tetragonal indium bismuthide (InBi) in P4/nmm, (001)-plane biaxial strain: +2.4%
functional: DFT (PBEsol)
remark: without LO-TO splitting
highest optical phonon frequency at Γ: 108 cm^-1

trigonal FeCo4Mn in P3m1
functional: SevenNet-l3i5 (machine-learned potential)
remark: without LO-TO splitting
highest optical phonon frequency at Γ: 420 cm^-1

orthorhombic BaBeSi in Pnma
functional: DFT (PBEsol)
remark: without LO-TO splitting
highest optical phonon frequency at Γ: 550 cm^-1

monoclinic RuIrCuAl3 in P2/m
functional: SevenNet-0 (machine-learned potential)
remark: without LO-TO splitting
highest optical phonon frequency at Γ: 348 cm^-1

monoclinic Y2Fe2CSi2 in C2/m, P = 4.5 GPa
functional: PET-OMat-S (machine-learned potential)
remark: without LO-TO splitting
highest optical phonon frequency at Γ: 879 cm^-1

rhombohedral HfSn2S6 in R-3, P = 2 GPa
functional: rVV10
remark: without LO-TO splitting
highest optical phonon frequency at Γ: 322 cm^-1

orthorhombic Ti2TaGe3 in Pmmm
functional: MACE-MPA-0 (machine-learned potential)
remark: without LO-TO splitting
highest optical phonon frequency at Γ: 259 cm^-1

trigonal Hf2CoZnGe2 in P3m1
functional: DFT (PBEsol)
remark: without LO-TO splitting
highest optical phonon frequency at Γ: 259 cm^-1

monoclinic ZrWSe2Te2 in P2/m
functional: r2SCAN+rVV10
remark: without LO-TO splitting
highest optical phonon frequency at Γ: 260 cm^-1

trigonal GaPbIO6 in P312, (0001)-plane biaxial strain: +0.5%
functional: DFT (PBEsol)
remark: without LO-TO splitting
highest optical phonon frequency at Γ: 662 cm^-1

B8 aluminium phosphide, P = 2 GPa
functional: GFN1-xTB (tight binding)
remark: without LO-TO splitting
highest optical phonon frequency at Γ: 280 cm^-1

K4IBrCl2F4 in Amm2, -4.5% biaxial strain in the (001) plane, other dimensions held
functional: DFT (PBEsol)
remark: without LO-TO splitting
highest optical phonon frequency at Γ: 368 cm^-1